Computed values

With Stillinger-Weber (force field), we obtain for zinc-blende ZnTe a G_Hill of 19.99 GPa, a Young's modulus E in the Hill approximation of 53.05 GPa, an elastic tensor component C11 of 72.97 GPa, an elastic tensor component C12 of 40.18 GPa and an elastic tensor component C44 of 22.81 GPa. Measurements on ZnTe (F-43m) find a shear modulus of 23.5 GPa, a Young's modulus of 61.1 GPa, a C11 of 71.34 GPa (cubic, single crystal, 298 K), a C12 of 40.7 GPa (300 K) and a C44 of 31.2 GPa (cubic). With PET-OMat-S (machine-learned potential), we obtain for intermetallic Fe13Mn3 (No. 123) an elastic tensor component C44 of 109.2 GPa, a Poisson's ratio (Voigt–Reuss–Hill average) of 0.268, a longitudinal sound speed in the polycrystalline material of 5.633 km/s, an aggregate shear-wave velocity VS of 3.172 km/s and a Debye temperature derived from elastic moduli of 468.9 K.